crystal  space group  system  method  remark  result
c-boron nitride  -  C_B–H_i center  r2SCAN  -  pairing energy for C_B^{+} + H_i^{+} ⇌ (C_B–H_i)^{2+} (> 0 is attractive) -0.66 eV; pairing energy for C_B^{+} + H_i^{0} ⇌ (C_B–H_i)^{+} (> 0 is attractive) 1.76 eV; pairing energy for C_B^{+} + H_i^{-} ⇌ (C_B–H_i)^{0} (> 0 is attractive) 3.09 eV; pairing energy for C_B^{-} + H_i^{-} ⇌ (C_B–H_i)^{2-} (> 0 is attractive) 2.20 eV
InGaZnO4 (indium gallium zinc oxide)  P2/m  W_In–F_i center, ordered mixed crystal  PBE0  F_i can rearrange into a lower defect  pairing energy for W_In^{2+} + F_i^{-} ⇌ (W_In–F_i)^{+} (> 0 is attractive) 1.19 eV
w-aluminium nitride  -  Mg_Al–O_N center  PBE0  -  pairing energy for Mg_Al^{0} + O_N^{+} ⇌ (Mg_Al–O_N)^{+} (> 0 is attractive) 0.57 eV; pairing energy for Mg_Al^{-} + O_N^{+} ⇌ (Mg_Al–O_N)^{0} (> 0 is attractive) 1.15 eV
quartz (silicon dioxide)  P3_221  C_Si–Zr_Si center  HSE06  -  pairing energy for C_Si^{+} + Zr_Si^{0} ⇌ (C_Si–Zr_Si)^{+} (> 0 is attractive) 1.02 eV; pairing energy for C_Si^{0} + Zr_Si^{0} ⇌ (C_Si–Zr_Si)^{0} (> 0 is attractive) 0.66 eV; pairing energy for C_Si^{0} + Zr_Si^{-} ⇌ (C_Si–Zr_Si)^{-} (> 0 is attractive) 1.73 eV
beta-gallia  -  Ge_Ga–N_O center  HSE06  Ge_Ga–N_O(+5) is lower with its parts further apart; Ge_Ga–N_O(+5) may not be converged  pairing energy for Fermi level at the host's own trapped hole's level (> 0 is attractive) -1.72 eV
alpha-aluminium oxide  R-3c  Cl_O–V_Al center  HSE06  Cl_O–v_Al(+3) can rearrange into a lower defect; Cl_O–v_Al can rearrange into a lower defect; v_Al(+3) can rearrange into a lower defect; the host may rearrange around v_Al(+3); v_Al can rearrange into a lower defect  pairing energy for Fermi level at the valence band maximum (> 0 is attractive) 2.51 eV
monoclinic hafnium dioxide  -  F_O–V_Hf center  r2SCAN  the host may rearrange around F_O–v_Hf(+2); a lower state of F_O–v_Hf(+2) may be missing; v_Hf(+1) can rearrange into a lower defect; the host may rearrange around v_Hf(+1); a lower state of v_Hf(+1) may be missing  pairing energy for F_O^{+} + V_Hf^{+} ⇌ (F_O–V_Hf)^{2+} (> 0 is attractive) 0.24 eV
monoclinic zirconium oxide  -  C_O–Si_Zr center  HSE06  -  pairing energy for Fermi level in the middle of the gap (> 0 is attractive) 2.99 eV; pairing energy for neutral defects (> 0 is attractive) 1.82 eV
ZrSiO4 (zirconium orthosilicate)  I4_1/amd  F_O–V_Si center  HSE06  F_O–v_Si(+1) can rearrange into a lower defect; the host may rearrange around F_O–v_Si(+1); F_O–v_Si can rearrange into a lower defect; v_Si(0) can rearrange into a lower defect; the host may rearrange around v_Si(0); v_Si can rearrange into a lower defect  pairing energy for Fermi level at the valence band maximum (> 0 is attractive) 2.00 eV
anatase TiO2  I41/amd  Mg on Ti's site next to Mg on Ti's site  HSE06  the host may rearrange around Mg_Ti–Mg_Ti(-1)  pairing energy for Mg_Ti^{-} + Mg_Ti^{0} ⇌ (Mg_Ti–Mg_Ti)^{-} (> 0 is attractive) 1.28 eV
zinc-blende gallium(III) phosphide  -  S_P–V_Ga center  HSE06  v_Ga can rearrange into a lower defect  pairing energy for Fermi level at the valence band maximum (> 0 is attractive) 0.63 eV; pairing energy for Fermi level in the middle of the gap (> 0 is attractive) 1.73 eV; pairing energy for Fermi level at the conduction band minimum (> 0 is attractive) 1.73 eV; pairing energy for neutral defects (> 0 is attractive) 2.87 eV
4H-carborundum  -  Ga_Si–P_C center  r2SCAN  -  pairing energy for Ga_Si^{-} + P_C^{+} ⇌ (Ga_Si–P_C)^{0} (> 0 is attractive) 0.55 eV
wurtzite gallium(III) nitride  -  Zn_Ga–V_Ga center  HSE06  Zn_Ga–v_Ga(-4) may not be converged; Zn_Ga–v_Ga can rearrange into a lower defect  pairing energy for Zn_Ga^{-} + V_Ga^{3-} ⇌ (Zn_Ga–V_Ga)^{4-} (> 0 is attractive) -1.45 eV
rhombohedral LaAlO3  R-3c  Hf on Al's site next to N on O's site  r2SCAN  Hf_Al–N_O(+4) has rearranged away from the named sites; Hf_Al–N_O(+4) may not be converged  pairing energy for Hf_Al^{+} + N_O^{3+} ⇌ (Hf_Al–N_O)^{4+} (> 0 is attractive) -0.58 eV
zinc-blende ZnSe  -  Cl_Se–N_Se center  HSE06  -  pairing energy for Fermi level at the valence band maximum (> 0 is attractive) 0.49 eV; pairing energy for Fermi level in the middle of the gap (> 0 is attractive) 0.49 eV; pairing energy for Fermi level at the conduction band minimum (> 0 is attractive) 0.49 eV; pairing energy for neutral defects (> 0 is attractive) 2.91 eV
beta-trisilicon tetranitride  -  P_Si–V_Si center  PBE0  the host may rearrange around P_Si–v_Si(-1); P_Si–v_Si can rearrange into a lower defect; v_Si can rearrange into a lower defect  pairing energy for P_Si^{+} + V_Si^{2-} ⇌ (P_Si–V_Si)^{-} (> 0 is attractive) 2.00 eV
diamond cubic elemental silicon  Fd-3m  Ga_Si–Na_i center  r2SCAN  -  pairing energy for Ga_Si^{-} + Na_i^{+} ⇌ (Ga_Si–Na_i)^{0} (> 0 is attractive) 0.61 eV
2H-tungsten disulphide  -  C_S–O_S center  HSE06  -  pairing energy for C_S^{2-} + O_S^{0} ⇌ (C_S–O_S)^{2-} (> 0 is attractive) -0.07 eV
HfZrO4 (hafnium zirconate)  Pc  V_Hf–H_i center, ordered mixed crystal  PBE0  v_Hf–H_i(-5) may not be converged; v_Hf can rearrange into a lower defect  pairing energy for V_Hf^{4-} + H_i^{-} ⇌ (V_Hf–H_i)^{5-} (> 0 is attractive) 0.18 eV
c-indium sesquioxide  -  Ti_In–Zn_In center  HSE06  the host may rearrange around Ti_In–Zn_In(+2); the host may rearrange around Zn_In(+1)  pairing energy for Ti_In^{+} + Zn_In^{+} ⇌ (Ti_In–Zn_In)^{2+} (> 0 is attractive) -0.10 eV
Cu2O  Pn-3m  N on O's site next to Na on Cu's site  HSE06  -  pairing energy for Fermi level at the valence band maximum (> 0 is attractive) -0.38 eV; pairing energy for Fermi level in the middle of the gap (> 0 is attractive) -0.73 eV; pairing energy for Fermi level at the conduction band minimum (> 0 is attractive) -0.89 eV; pairing energy for neutral defects (> 0 is attractive) -0.33 eV
cubic zinc telluride  -  Al_Zn–H_i center  r2SCAN  -  pairing energy for Al_Zn^{+} + H_i^{+} ⇌ (Al_Zn–H_i)^{2+} (> 0 is attractive) -0.42 eV; pairing energy for Al_Zn^{+} + H_i^{-} ⇌ (Al_Zn–H_i)^{0} (> 0 is attractive) 0.92 eV
MgO (magnesia)  Fm-3m  Li_Mg–Li_Mg center  HSE06  -  pairing energy for Li_Mg^{0} + Li_Mg^{0} ⇌ (Li_Mg–Li_Mg)^{0} (> 0 is attractive) 0.39 eV; pairing energy for Li_Mg^{-} + Li_Mg^{0} ⇌ (Li_Mg–Li_Mg)^{-} (> 0 is attractive) 0.17 eV; pairing energy for Li_Mg^{-} + Li_Mg^{-} ⇌ (Li_Mg–Li_Mg)^{2-} (> 0 is attractive) -0.48 eV